Q: What does r2SCAN+D3(BJ) give for C5N4 in No. 161?
A: The theoretical band gap is 6.12 eV.

Task: estimate the HSE result for MgAlInHfO6 in No. 146 (remark: doubtful).
Answer: hole effective mass (harmonic mean over directions) 3.424 m0